Computed values

Formula & Symmetry & System & Theory & Surface energy per unit area [J m-2] \\
\hline
LaTlSe$_2$ & R$\bar{3}$m & (0001) face & r2SCAN+rVV10 & 0.31 \\